| Crystal | Symmetry | Theory | Electronic band gap (r2SCAN meta-GGA, SOC included) [eV] |
|---|---|---|---|
| SnHg₃Ru | R3̄m | r²SCAN with spin-orbit coupling | 0.00 |